Simulation summary

amorphous sp²-bonded BN, one NH3 molecule, at one cell's bottleneck, in a ring of 9 B and 9 N atoms, centred 2.48 Å from the nearest atom of the undisturbed glass, closest contact H to N 1.96 Å | r2SCAN+rVV10 (remark: not checked against measurements; the glass is a bond-switching model; for the intact gas, which may also react with the glass; the barrier is only a lower bound for its path; one of the path's saddles is unconfirmed, so the barrier may be too low; a lower path may be missing; counted from a lower form of the glass) | percolation barrier for diffusion through the glass, measured from the deepest site 3.70 eV
polar orthorhombic (Pca21) HfO2 with Gd on 3.12% of the cation sites and F on 1.56% of the anion sites, stress-free, one Hf31GdO63F SQS, homogeneous ferroelectric reversal, oxygen shifting across the cation planes via the Pbcm phase | r2SCAN+rVV10 | average anion displacement relative to the cations 0.694 angstrom | path-averaged Z* per anion -2.01 e
amorphous HfO2 with 6.7 OH per nm², tricarbonyl(trimethylenemethane)ruthenium adsorbed on a full inhibitor layer of acetylacetone (enol) (bound by Hacac + OH* → C5H7O2* + H2O; 3.3 per nm²), 1.19 nm² cell, gas at 10 Pa | transition-state theory on optB88-vdW//r2SCAN+rVV10 (remark: not checked against measurements; one patch of a glass that a learned potential made; with estimated vibrations) | log₁₀ of the equilibrium fractional surface coverage of the undissociated molecule at 250 °C, reactions excluded -7.5
an O dangling bond (backed by three Hf) near the interface of amorphous HfO2 on monolayer MoS2, 1.5 Å into the amorphous HfO2 from interface 2 | HSE06+D3(BJ) (remark: one site in one model; shallow levels aren't counted; the defect moves or rebonds away from this site) | energetically favoured charge state with the Fermi level at the valence-band maximum of single-layer MoS2 1 e | stable defect charge at EC − EF = 0 in 1L MoS2 -1 e
gas-phase reaction SnMe(OMe)3 → Sn(OMe)3 + Me | a collision-limit estimate on ωB97M-V//PBE0-D3(BJ) (remark: not checked against measurements) | upper-bound log10 k(p→∞) at 200 °C, with k in s⁻¹ -13.1 | upper-bound log10 k(p→∞) at 300 °C, with k in s⁻¹ -7.5 | upper-bound log10 k(p→∞) at 400 °C, with k in s⁻¹ -3.7
(101) surface of α-cristobalite SiO2 with 4.9 Q³ silanols/nm², gain peak (mostly the O-H stretch of weakly hydrogen-bonded OH bonded to Si; the higher in wavenumber of 2 such) in the infrared difference spectrum (after less before, reacting groups only, field normal to the surface, 20 cm-1 line width) of the step O-H* + HfCl4 → O-HfCl3* + HCl, supercell cross-section 1.6 nm² | r2SCAN+rVV10 (remark: not checked against measurements; the product may have lower forms) | IR intensity increase ΔI per cell, as one line of the same peak height 70 km/mol
initially clean Ge(100)-p(2×2) with buckled dimers after adsorption of 3.1 Cl atoms per nm², 1.28 nm^2 surface supercell | r2SCAN+rVV10 (remark: from a provisional projection) | mean ICOHP of the intact Ge–Ge back bonds before modification, for surface Ge bonded to 1 Cl of the added atoms -4.86 eV | mean ICOHP of the intact Ge–Ge back bonds after modification, for surface Ge bonded to 1 added Cl -4.94 eV
amorphous In-Ga oxide (In:Ga = 2:1), O atom (neighbours Ga at 1.86 Å (which has 3 O), In at 2.10 Å (5 O), In at 2.16 Å (5 O); 3.18 Å from the defect) at an O vacancy holding one H (charge 0; as H on metal; the missing O was bonded to 2 In and 1 Ga; nearest metals In at 1.9 Å, In at 2.0 Å, Ga at 2.7 Å, In at 3.4 Å and In at 3.6 Å) | DFT-r2SCAN (remark: not checked against measurements; a learned potential made the glass; it may ionize in a larger cell; this form is never the stable one in HSE06) | Fermi contact coupling A_iso of ¹⁷O -39.1 MHz | ¹⁷O hyperfine tensor eigenvalue closest to zero -25.4 MHz | intermediate-magnitude principal value of the ¹⁷O hyperfine tensor -26.1 MHz | largest-magnitude ¹⁷O A-tensor principal component -65.8 MHz
isolated neutral Lu–Pt diatomic system, lowest state found, E(AB) − E(A) − E(B) | scalar-relativistic Hartree-Fock (remark: not checked against measurements) | E_int at R = 1 Å 278.4 eV
monolayer H-MoTe2 on a polar monolayer of α-In2Se3-type Ga2S3, 1×1 on 1×1 cells, the polar layer strained to fit, the polar layer's dipole towards H-MoTe2, which lies on its fourfold side | optB86b-vdW (remark: not checked against measurements) | valence band offset (H-MoTe2's edge minus the polar layer's) 0.221 eV | valence band edge of H-MoTe2 relative to the vacuum below the polar layer -6.519 eV | conduction band offset (H-MoTe2's edge minus the polar layer's) -0.241 eV | conduction band edge of H-MoTe2 relative to the vacuum below the polar layer -5.353 eV
amorphous InGaZnO4 quenched at 270 K/ps, In atom (bonded to 6 O; 2.49 Å from the defect) at interstitial H (charge +1; as a hydroxyl; nearest metals In at 2.5 Å, Zn at 2.5 Å, Zn at 2.7 Å, Zn at 2.7 Å and In at 2.7 Å) | DFT-r2SCAN (remark: such values missed their lab check, which had only other elements; a learned potential made the glass) | ¹¹⁵In quadrupolar coupling constant C_Q -100 MHz | quadrupolar asymmetry parameter ηQ 0.75
gaseous Al2(NHtBu)2Cl4 in the saturated vapor over solid Al2(NHtBu)2Cl4, hypothetical molecular crystal, P21/c, primitive cell containing 2 f.u., structure prototype: the Ga analog | r2SCAN+rVV10//rev-vdW-DF2 (remark: the same calculation in rev-vdW-DF2 missed its lab check on differences between like compounds; melting and decomposition are ignored; a very soft mode may overstate the entropy and pressure) | mole fraction x at the 1 Torr vapor-pressure temperature 1
Cl on O's site in amorphous In-Ga-Zn oxide (In:Ga:Zn = 10:1:1), charge +1, as a chloride ion, with Cl bonded to In at 2.51 Å, In at 2.55 Å, Zn at 2.59 Å, In at 2.82 Å | DFT-r2SCAN (remark: a learned potential made the glass) | maximum harmonic wavenumber ν̃_max of the defect atoms, host held fixed 276 cm-1 | Bader effective charge of that Cl -0.64 e
SiO2 on Si3N4, Si atom (bonded to 2 O at 1.61 to 1.65 Å and 2 N at 1.71 to 1.73 Å; 0.8 Å into the amorphous SiO2 from the interface) in a stack | DFT-HSE06 (remark: one small model of the interface) | ground-state IAO charge of Si 1.67 e
bare Rh(111), Cl atom (in Cl4Nb; bonded to Nb, and to Rh of the surface; one of 3 alike) of reacted NbCl5 (split into Cl4Nb (on Rh) and Cl (on Rh)), coverage 1.01 per nm² | r2SCAN ΔSCF on r2SCAN+rVV10 geometries (remark: its lab check passed, but had no case like this; other products may be lower) | Cl 2p3/2 BE (vs. EF, one-point calibration to experiment) 198.47 eV
dissociative electron capture by ZrF(NH2) in the gas phase giving ZrF + NH2⁻ | ωB97M-V//ωB97X-D3(BJ) (remark: not checked against measurements; a ground state's spin is unsure) | thermodynamic threshold energy at 0 K 3.52 eV